Within DD-r2SCAN, the complex formed by a substitutional Mg impurity at the B site and a substitutional Be impurity at the B site (Mg_{B}–Be_{B}) in cubic BN (most favourable atomic arrangement for each defect charge) (remark: not checked against measurements) is found to have a lowest principal value of the force dipole tensor at defect charge q = 0 (positive when it dilates the crystal) of 24.2 eV, an intermediate eigenvalue of the elastic dipole tensor in charge state 0 (positive for lattice expansion) of 32.6 eV and a highest principal component of the elastic dipole tensor, P_max (charge state 0, positive for expansion of the host) of 37.0 eV.

Within HSEsol, the complex formed by a substitutional Sc impurity at the Si site and a substitutional Ga impurity at the Si site (Sc_{Si}–Ga_{Si}) in 4H-SiC (most favourable atomic arrangement for each defect charge) (remark: not checked against measurements) is found to have a lowest eigenvalue of the elastic dipole tensor in charge state -1, with the Fermi level at the VBM (positive for lattice expansion) of 15.4 eV, a P2 (principal elastic dipole components ordered P1 ≤ P2 ≤ P3, positive = expansive), q = -1, EF = E_VBM of 20.8 eV and a largest principal elastic dipole component, q = -1, Fermi level referenced to and set at the VBM (positive sign for lattice dilation) of 21.6 eV.

Within DFT (r2SCAN), the complex formed by a H interstitial and a substitutional La impurity at the Al site (H_{i}–La_{Al}) in alpha-Al2O3 (most favourable atomic arrangement for each defect charge) (remark: not checked against measurements) is found to have a lowest eigenvalue of the elastic dipole tensor in charge state -1, with the Fermi level at the VBM (positive for lattice expansion) of 13.8 eV, a P2 (principal elastic dipole components ordered P1 ≤ P2 ≤ P3, positive = expansive), q = -1, EF = E_VBM of 44.7 eV and a largest principal elastic dipole component, q = -1, Fermi level referenced to and set at the VBM (positive sign for lattice dilation) of 58.3 eV.

Interstitial S in rutile GeO2 [P42/mnm] (in the lowest form on its migration path) was studied in DFT (r2SCAN) (remark: a rival form or path lies close; not checked against measurements), where its lowest principal value of the force dipole tensor at defect charge q = 0 (positive when it dilates the crystal) equals 18.2 eV, its intermediate eigenvalue of the elastic dipole tensor in charge state 0 (positive for lattice expansion) equals 27.4 eV and its highest principal component of the elastic dipole tensor, P_max (charge state 0, positive for expansion of the host) equals 54.1 eV.